Relaxed structures from a DFT study of an O vacancy near the interface of Al2O3 on Ga-terminated GaAs(001)

They can include metastable forms and reference structures, such as a clean host or a free molecule. Learned potentials proposed many of the starting structures, and made any amorphous part.

A periodic cell (Al112As96Ga112H4O189), relaxed in HSE06:
513
Lattice="11.3358 11.3358 0 -11.3358 11.3358 0 -0.0466 0.1965 31.2178" pbc="T T T"
Ga -3.49 14.387 0.138
Ga -2.705 8.697 0.169
Ga 8.629 8.662 0.185
Ga -8.771 8.831 0.233
Ga -5.195 16.327 0.161
O 1.682 4.016 0.28
Ga 2.532 8.837 0.263
Ga -11.212 11.252 0.324
Ga 0.089 11.272 0.334
Ga 8.154 14.08 0.26
O 1.745 15.44 0.268
Ga 5.791 16.823 0.323
Ga -6.062 11.808 0.489
Ga 5.25 11.808 0.512
Ga 2.868 2.88 1.005
Ga 2.854 14.241 1.006
As 6.998 7.148 1.346
As -1.549 4.283 1.415
As -1.589 15.635 1.357
As 1.229 7.145 1.469
As -4.289 7.254 1.494
As 1.258 18.501 1.484
As -1.465 10.047 1.748
As 9.88 10.04 1.739
As -7.236 10.056 1.704
As 4.083 10.054 1.716
As -4.364 12.866 1.818
As 4.422 4.444 1.86
As -10.002 12.649 1.936
As 1.316 12.677 1.926
As 6.959 12.798 1.884
As 4.368 15.777 1.972
Ga -2.897 5.733 2.938
Ga 5.608 8.536 2.924
Ga -2.905 17.099 2.884
Ga -0.118 2.954 2.997
Ga 2.719 5.824 2.971
Ga -5.738 8.606 3.007
Ga -0.158 14.324 2.962
Ga 2.685 17.188 3.042
Ga -0.055 8.526 3.059
Ga -0.05 19.867 3.066
Ga -2.911 11.42 3.153
Ga 8.445 11.365 3.195
Ga -8.551 11.332 3.314
Ga 2.77 11.35 3.306
Ga -5.677 14.289 3.305
Ga 5.696 14.297 3.343
As 1.344 4.349 4.422
As 4.16 7.206 4.431
As 1.31 15.686 4.436
As -1.508 18.454 4.437
As -1.498 1.551 4.51
As -1.497 7.118 4.45
As -7.179 7.228 4.47
As 6.982 9.917 4.488
As -4.34 9.978 4.51
As -1.505 12.906 4.494
As -4.22 15.759 4.539
As -4.21 4.426 4.588
As 1.312 9.916 4.585
As -7.14 12.837 4.622
As 4.195 12.842 4.619
As 1.318 21.247 4.596
Ga 2.729 2.946 5.933
Ga -0.056 5.741 5.89
Ga -5.754 5.804 5.903
Ga 5.589 5.79 5.876
Ga -2.9 8.548 5.898
Ga 8.433 8.531 5.901
Ga -0.092 11.441 5.899
Ga 11.255 11.429 5.916
Ga 2.721 14.289 5.931
Ga -0.081 17.083 5.898
Ga -2.863 2.939 5.982
Ga 2.79 8.561 5.958
Ga -5.712 11.409 5.984
Ga 5.625 11.384 5.959
Ga -2.879 14.294 5.96
Ga 2.781 19.906 5.992
As 4.188 4.364 7.316
As 1.352 7.15 7.347
As -1.489 9.998 7.312
As 9.843 9.989 7.315
As 1.331 12.834 7.346
As 4.181 15.699 7.323
As 1.335 1.499 7.354
As -1.445 4.346 7.372
As -4.329 7.178 7.356
As 6.999 7.163 7.352
As -7.145 10.004 7.388
As 4.188 9.993 7.372
As 7.034 12.84 7.356
As -4.296 12.859 7.363
As -1.463 15.682 7.373
As 1.34 18.483 7.358
Ga -2.876 11.419 8.75
Ga -0.067 2.91 8.787
Ga -2.902 5.748 8.765
Ga 2.787 5.761 8.76
Ga -5.724 8.597 8.796
Ga -0.058 8.602 8.753
Ga 5.611 8.59 8.787
Ga -8.57 11.425 8.785
Ga 2.765 11.419 8.771
Ga 8.459 11.413 8.752
Ga -0.075 14.246 8.78
Ga -5.744 14.275 8.757
Ga 5.592 14.267 8.752
Ga -2.912 17.081 8.772
Ga 2.778 17.095 8.769
Ga -0.065 19.935 8.765
As 1.372 4.334 10.153
As -1.491 7.187 10.167
As 4.177 7.19 10.204
As -4.286 10.024 10.176
As 1.359 10.001 10.214
As 7.045 10.018 10.173
As -7.141 12.844 10.183
As -1.481 12.814 10.206
As 4.192 12.838 10.175
As 9.856 12.815 10.204
As -4.324 15.668 10.21
As 1.363 15.665 10.155
As 7.018 15.667 10.198
As -1.5 18.52 10.174
As 4.179 18.526 10.204
As 1.357 21.338 10.22
Ga -0.036 5.77 11.539
Ga -0.046 17.101 11.543
Ga 2.755 2.918 11.575
Ga -5.723 5.786 11.607
Ga 5.609 5.791 11.614
Ga -2.894 8.604 11.605
Ga 8.436 8.604 11.61
Ga -5.696 11.431 11.592
Ga -0.046 11.429 11.645
Ga 5.639 11.43 11.585
Ga 11.29 11.432 11.648
Ga -2.933 14.199 11.623
Ga 2.75 14.246 11.571
Ga 8.409 14.205 11.621
Ga 2.777 8.594 11.671
Ga 2.778 19.928 11.671
As -1.43 4.315 12.921
As -1.443 15.646 12.922
As 4.151 15.682 12.948
As 4.151 4.351 12.96
As 1.333 7.128 13.046
As -4.344 7.251 13.039
As 6.984 7.255 13.046
As -7.076 10.038 13.037
As -1.454 9.976 13.049
As 4.257 10.042 13.033
As 9.88 9.981 13.048
As 1.332 18.463 13.041
As 1.383 1.532 13.055
As -4.343 12.8 13.109
As 6.995 12.803 13.097
As 1.377 12.864 13.055
Ga -2.839 5.759 14.242
Ga -2.854 17.09 14.243
Ga -0.045 2.988 14.441
Ga -8.445 11.497 14.441
Ga 2.889 11.496 14.441
Ga -5.847 14.292 14.416
Ga -0.062 14.316 14.438
Ga 5.488 14.287 14.403
Ga 2.778 17.036 14.441
Ga 2.792 5.719 14.453
Ga -0.017 8.593 14.492
Ga -2.898 11.315 14.493
Ga 8.441 11.328 14.489
Ga -0.017 19.929 14.485
Ga -5.774 8.618 14.583
Ga 5.558 8.632 14.586
As -4.339 4.443 15.58
As -4.356 15.791 15.602
As -1.484 7.051 15.824
As -9.742 9.958 15.785
As 1.59 9.96 15.789
As -1.468 12.826 15.805
As 9.885 12.835 15.8
As -1.49 18.387 15.803
As 4.008 7.233 15.89
As 4.021 18.533 15.878
As 1.383 4.317 15.969
As -7.217 12.983 16.009
As 4.117 12.988 15.998
As 1.364 15.645 15.953
As -4.237 9.947 16.088
As 7.094 9.973 16.079
Ga -3.136 14.212 16.898
Ga 8.229 14.228 16.899
Ga -5.707 5.822 17.044
Ga -11.094 11.539 16.974
Ga 0.223 11.523 16.978
Ga 5.614 5.863 17.057
Ga -5.525 11.715 17.236
Ga 5.817 11.743 17.242
Ga 0.177 5.986 17.316
Ga 0.157 17.314 17.304
Ga -3.108 19.381 17.32
Ga -3.113 8.013 17.356
Ga 2.388 2.72 17.628
Ga 2.38 14.054 17.611
Ga 2.666 8.602 17.703
Ga 2.671 19.882 17.663
O 6.679 7.206 17.933
O 0.936 7.666 17.938
O -4.358 13.105 17.91
O 7.012 13.113 17.894
O 0.922 19.011 17.889
O -4.662 7.159 17.959
H 5.017 16.097 18.04
H -6.346 16.161 18.069
O -10.029 12.575 18.2
O 1.287 12.569 18.192
O -0.156 10.392 18.428
O -0.153 21.765 18.429
O -2.62 3.691 18.465
O -2.651 14.993 18.474
O -7.028 8.354 18.668
O 4.33 8.432 18.663
O -6.533 11.17 18.704
O 4.795 11.253 18.71
Al -0.212 8.69 18.821
O -1.873 19.368 18.818
Al -0.206 20.056 18.77
O -0.072 5.074 18.915
O -1.881 7.978 18.868
O -0.097 16.415 18.899
O 2.814 15.212 19.022
O 2.82 3.84 19.092
O -9.02 9.97 19.241
O 2.325 9.984 19.238
Al 5.865 7.719 19.527
Al -3.795 13.785 19.512
Al 7.554 13.765 19.509
Al -5.502 7.596 19.551
Al -10.2 11.297 19.562
Al 1.124 11.292 19.557
Al -1.308 3.872 19.689
Al -1.357 15.266 19.707
Al -7.334 9.701 19.808
Al 4.018 9.758 19.834
Al 1.355 4.753 20.095
Al -6.083 12.03 20.123
Al 5.215 12.13 20.134
O -5 15.11 20.081
O 6.398 15.104 20.085
Al -6.939 15.222 20.127
Al 4.388 15.375 20.098
Al 1.364 16.086 20.092
O 4.949 17.362 20.232
O 1.933 17.912 20.243
O -2.188 2.308 20.318
O 5.118 6.161 20.259
O 2.001 6.525 20.329
O -4.377 12.04 20.315
O 6.926 12.114 20.337
O 0.349 3.173 20.371
O -3.977 6.891 20.404
O -2.24 13.694 20.395
O 0.312 14.531 20.369
O -3.947 18.379 20.373
O -5.245 9.271 20.46
O 6.064 9.364 20.462
Al -2.427 7.65 20.588
O 0.024 8.57 20.598
Al -2.394 19.071 20.551
O -0.016 19.927 20.553
O -6.951 13.469 20.693
O 4.355 13.576 20.714
Al -4.305 16.692 20.725
Al -4.104 5.186 20.818
O -0.429 11.268 20.758
O 10.932 11.298 20.779
O -2.372 16.362 20.809
O -2.277 4.919 20.868
O 8.765 9.426 21.046
O -9.453 12.224 21.023
O 1.857 12.241 21
Al 3.606 6.647 21.092
O -2.564 9.338 21.087
Al 3.497 17.985 21.055
O -7.486 8.406 21.188
O 3.852 8.439 21.205
Al -3.962 10.459 21.202
Al 7.344 10.527 21.219
O -7.034 10.956 21.214
O 4.263 11.036 21.202
Al -1.586 12.452 21.342
O 3.095 15.994 21.301
Al 0.639 18.431 21.335
O 3.354 4.669 21.373
Al 0.678 7.074 21.412
Al 9.765 12.471 21.365
O 0.329 5.314 21.628
Al -0.911 9.785 21.588
O 0.255 16.697 21.579
Al -0.917 21.148 21.561
Al 0.933 2.22 21.691
Al 0.901 13.56 21.664
Al -7.913 12.461 21.836
Al 3.385 12.531 21.836
O -1.447 7.136 22.078
O -1.454 18.561 22.083
Al -6.274 9.245 22.246
O -2.725 11.527 22.218
O 8.593 11.591 22.239
Al 5.049 9.279 22.281
Al -1.394 16.671 22.331
Al -1.321 5.274 22.393
O -4.575 5.187 22.535
O -4.642 16.555 22.468
O -0.541 1.85 22.634
O -0.542 13.143 22.617
O 2.191 2.783 22.832
O -4.815 10.289 22.844
O 6.47 10.369 22.846
O 2.152 14.085 22.832
O 3.587 17.87 22.932
O 1.146 19.019 22.945
O 3.608 6.573 22.997
O 1.091 7.682 23.028
Al 3.081 4.503 23.117
O -5.273 7.851 23.062
O 6.04 7.887 23.111
O -4.673 13.371 23.143
Al 3.002 15.802 23.057
Al -4.09 15.061 23.246
O -2.288 15.179 23.186
O -2.296 3.852 23.322
O -0.569 9.679 23.326
O 6.682 13.447 23.288
O -0.536 21.002 23.286
Al -5.921 6.166 23.357
Al 5.443 6.184 23.469
O -7.319 12.214 23.484
O 3.98 12.216 23.482
Al 7.249 15.125 23.527
O -7.566 9.411 23.614
O 3.745 9.433 23.63
Al -3.669 11.655 23.726
O 4.639 15.693 23.662
Al -0.515 18.985 23.733
Al -0.661 7.614 23.816
Al 2.677 7.945 23.812
Al 7.659 11.66 23.756
O -6.667 15.798 23.839
Al 2.715 19.256 23.782
Al -1.494 13.797 23.946
Al -1.485 2.449 24.012
O -0.668 5.818 24.024
O -0.721 17.208 23.982
Al -4.179 8.848 24.115
Al 7.114 8.816 24.212
O -9.826 12.027 24.261
O 1.48 12.035 24.306
Al -5.951 12.995 24.294
Al 5.342 12.968 24.299
O 8.266 10.15 24.54
Al 0.38 10.667 24.48
Al -8.233 10.905 24.457
Al 3.08 10.918 24.471
Al 0.394 22.009 24.453
Al 1.553 2.583 24.612
O 2.046 4.446 24.591
O -3.08 10.193 24.616
Al 1.5 13.924 24.622
O 2.001 15.785 24.556
O -2.556 7.806 24.698
O -2.557 12.717 24.79
O 8.771 12.709 24.842
O -0.226 14.471 24.943
O -4.401 15.369 24.903
O -2.803 19.105 24.936
O -0.166 3.081 24.969
O -9.556 9.692 24.98
O 1.77 9.689 25.007
O -6.027 6.279 25.108
O 5.595 6.304 25.241
O -4.891 11.823 25.191
O 6.429 11.829 25.227
O 6.834 15.557 25.167
Al -0.445 4.804 25.403
Al -0.516 16.201 25.361
O 2.3 18.519 25.446
O 2.358 7.192 25.499
Al -1.834 9.36 25.514
Al 5.024 15.791 25.454
O -0.322 19.525 25.476
Al -1.85 20.692 25.506
O -0.299 8.163 25.564
O -5.216 8.948 25.637
O -6.566 13.988 25.593
O 4.692 13.985 25.558
Al -6.122 15.807 25.625
O 6.063 9.01 25.706
O -0.713 10.758 25.845
O -0.71 22.097 25.805
O -7.34 11.398 25.941
Al 2.258 5.459 26.038
O 3.968 11.427 25.961
Al 2.213 16.801 26.01
Al 1.341 8.471 26.231
Al 1.327 19.817 26.194
O -1.931 5.137 26.325
Al -3.536 15.513 26.346
O -2.056 16.522 26.267
O 2.051 2.301 26.369
Al -5.473 7.331 26.365
Al -5.701 10.518 26.366
Al 5.616 10.586 26.406
Al -3.47 12.328 26.406
Al 7.796 12.481 26.42
O 1.986 13.66 26.393
Al -2.367 7.09 26.514
Al 5.838 7.445 26.525
Al -7.609 13.067 26.607
Al 3.672 13.096 26.624
O 3.718 16.208 26.64
Al -2.487 18.521 26.641
Al -3.716 4.568 26.729
O 3.773 4.9 26.743
O 0.635 5.229 26.746
O 0.56 16.603 26.714
O -3.988 6.504 26.842
O -3.262 13.96 27.012
O 7.919 14.108 27.029
O -2.44 8.896 27.108
O -5.037 15.922 27.21
O -2.357 20.358 27.161
Al 10.52 11.049 27.542
O -4.056 18.264 27.479
O -6.737 7.237 27.586
Al -0.804 11.035 27.582
O -4.677 11.473 27.598
O 6.664 11.524 27.638
O 4.522 7.28 27.684
O 2.071 20.358 27.718
Al 0.855 2.291 27.753
O 2.06 9.07 27.751
O -6.525 9.835 27.84
O -2.291 11.882 27.844
O 9.072 12.014 27.795
Al 0.826 13.635 27.805
O 6.011 15.866 27.76
O 4.813 9.88 27.883
O -0.671 3.158 27.981
O -1.387 6.906 28.006
O -10.658 11.89 27.996
O 0.662 11.894 28.049
O -0.685 14.534 28.025
O -1.363 18.275 27.992
Al -0.964 5.161 28.095
Al -0.895 16.543 28.126
O -6.984 13.027 28.231
O 4.317 13.042 28.241
Al 4.474 16.879 28.253
Al -2.327 2.635 28.414
Al 4.233 5.635 28.352
Al -7.616 8.544 28.374
Al 3.682 8.637 28.43
Al -2.353 14.085 28.518
Al -4.262 16.8 28.514
O -0.327 9.671 28.552
O -0.294 21.049 28.553
O -2.76 4.507 28.691
O -2.712 15.926 28.744
Al -1.69 8.531 28.787
Al -6.506 11.315 28.76
Al 4.829 11.36 28.798
Al -1.64 19.919 28.825
Al -9.911 10.364 28.915
Al 1.397 10.374 28.951
O 1.854 2.842 29.102
O 1.828 14.174 29.145
O 2.995 16.718 29.091
O 2.771 5.526 29.157
Al -3.651 11.456 29.21
Al 7.692 11.458 29.234
Al -4.428 4.84 29.263
O -8.322 11.295 29.257
O 3.006 11.304 29.302
Al -8.214 13.047 29.53
O -5.683 16.897 29.534
O -0.024 5.275 29.634
Al 3.105 13.06 29.561
O 0.105 16.701 29.607
O -5.692 6 29.725
O -2.939 9.829 29.729
O 8.427 9.851 29.743
Al 1.586 4.534 29.839
Al 1.706 15.918 29.817
O 8.292 13.185 29.875
O -3.149 13.263 29.863
O -7.868 8.485 30.045
O 3.475 8.51 30.094
O -5.336 11.439 30.075
O 6.007 11.467 30.105
H -0.564 0.976 30.414
H -0.615 12.309 30.415
O -1.594 7.711 30.482
O -1.547 19.062 30.481
O 1.156 10.176 30.728
O 1.19 21.506 30.708
O 6.901 15.556 30.901
O -7.415 13.287 31.051
O 3.923 13.307 31.073
Ga -0.543 6.253 31.166
Ga -0.489 17.592 31.185
